Ga4ZnCdO8 (space group F-43m) was studied in GFN1-xTB (tight binding), where its lowest q = 0 optical phonon frequency ν_opt (minus sign if imaginary) equals 72.58 cm-1.
TiTaGe2Si2 (space group F222) was studied in MACE-MPA-0 (machine-learned potential) (remark: without LO-TO splitting), where its maximum zone-center phonon frequency (no LO-TO splitting) equals 367 cm-1.
AlAsO4 (space group I-4) was studied in DFT-PBE, where its lowest q = 0 optical phonon frequency ν_opt (minus sign if imaginary) equals 133.5 cm-1, its mean electronic dielectric constant ε_∞ equals 2.416, its orientationally averaged refractive index in the long-wavelength limit equals 1.554 and its n_e − n_o equals 0.013. As measured, AlAsO4 (trigonal, P3121) has a refractive index of 1.596 (at 589.6 nm).
NbInPb2O6 (space group Amm2) ((100) plane strained biaxially by -1%) was studied in SevenNet-0 (machine-learned potential), where its energy difference ΔE with respect to the unstrained lattice equals 0.899 meV per atom and its average in-plane normal stress (+ tensile, − compressive) equals -0.976 GPa.
Within DFT-HSE06, CrBiKO3 (space group Imm2) is found to have a largest atomic spin magnetic moment of 2.575 μB.
YLuAl2O6 (space group P-3m1) (-1.2% biaxial strain in the (0001) plane) was studied in DFT-PBEsol, where its average volume per atom equals 11.2 A^3/atom.
Ti3HfSi3Ge (space group Pm) ((010) plane strained biaxially by +0.8%) was studied in DFT-PBEsol, where its average volume per atom equals 15.6 A^3/atom.
Within DFT-PBEsol, CuZr2Se4 (space group Fd-3m) is found to have a lattice parameter a of 10.79 Å, a volumetric mass density of 5.941 g/cm³, an avg. NN distance r_NN of 2.446 Å, a smallest first-neighbour distance of selenium of 2.349 Å and a distance from Se to its farthest first-shell neighbor of 2.349 Å.
TaZrC2 (space group Pmmm) was studied in PBEsol+SOC, where its near-Fermi-level density of states (DOS, window half-width ≈ 0.2 eV) equals 0.425 states/eV per atom.
Within WC, NiZrF6 (space group Fm-3m) is found to have an average volume per atom of 15.8 A^3/atom.
Within mBJ, ordered PbS0.2Se0.8 (space group Immm) ([001] axis strained uniaxially by +1.2%) is found to have an electron effective mass of 0.19 m₀.
Within DFT-PBE, cubic BiLi3 is found to have an E_f of -0.54 eV atom⁻¹. In the lab, it shows a formation enthalpy of -224 kJ/mol, or -0.581 eV/atom (BiF3 type (D0_3), 298 K).